Crystal	Symmetry	Method	Minimum matching area on AlN(0001) within 2% lattice mismatch [Å²]
Ti8N5	P-4m2	r2SCAN	226